Computed values

Calculations on Au3 Bi1 La3 Sb3 in R3c, #161 with DFT-HSE06 yield a calculated band gap of 0.9 eV.
Calculations on K2NiF6 in P63mc with DFT-HSE06 yield a calculated band gap of 4.6 eV.